- B5P2AsSb2 (space group Imm2, no. 44): r2SCAN unit-cell edge length a 3.433 angstrom, lattice constant b 3.435 angstrom, c 24.52 angstrom
- SrMgGe (space group Pnma, no. 62), (100) surface, 7.8-Å-thick slab: HSE06 calculated lowest direct bandgap 0.229 eV
- GaAl3As2P2 (space group Pm, no. 6), neutral As vacancy (next to 4 Al), supercell of 32 atoms: PBEsol+D3(BJ) calculated largest gap near E_F 0.534 eV, calculated energy of the lowest unoccupied state relative to the highest occupied state 0.000 eV
- CrIr2Rh (space group Ama2), Fe substituting for Rh, 1 in 8: PBEsol (remark: doubtful) substitutional energy 0.01 eV